Calculated properties

- Ba₃ZnN₂O in P4/mmm, tetragonal, As_N, 1 in 8: r²SCAN substitution energy -0.25 eV
- BaIr₂Sn₂ in Cmme, orthorhombic, Ni_Ir (4-fold site), 1 in 12: PET-OMat-S (machine-learned potential) substitution energy 0.24 eV
- MgAl₂Se₄ in I4̄2m, tetragonal, Cl_Se, 1 in 20: LDA (remark: doubtful: it includes the strain energy of another functional's geometry) substitution energy 0.76 eV
- Pt (platinum) in I4/mmm, tetragonal, Au_Pt, 1 in 32: r²SCAN substitution energy 0.40 eV
- ScHfIr₂ in P4/mmm, tetragonal, Ti_Sc, 1 in 8: r2SCAN+SOC substitution energy 0.80 eV
- Ba₂IrCu in R3m, rhombohedral, Pt_Cu, 1 in 7: PBEsol substitution energy -0.89 eV
- In4Ga3P7 in R3m, As substituting for P (site 7 of 7), 1 in 21: HSE06 substitution energy 0.09 eV
- palmierite-type Ba₃Nb₂O₈, Bi_Nb, 1 in 4: LDA (remark: doubtful: it includes the strain energy of another functional's geometry) substitution energy 8.56 eV
- half-Heusler TiPtGe in F4̄3m, cubic, Zr_Pt, 1 in 8: rSCAN (remark: doubtful: it includes the strain energy of another functional's geometry) substitution energy 5.61 eV
- Ti5Se4 in I4/m, Y substituting for Ti (12-fold site), 1 in 15: r²SCAN substitution energy 1.46 eV
- In₂GaAl₃Sb₆ in P1, triclinic, Ge_Al (site 1 of 2), 1 in 9: BEEF-vdW (remark: doubtful: it includes the strain energy of another functional's geometry) substitution energy 0.85 eV
- ZrGeO₄ (zirconium orthogermanate) in C2/c, monoclinic, Ru_Zr, 1 in 4: N12 (remark: doubtful: it includes the strain energy of another functional's geometry) substitution energy 10.27 eV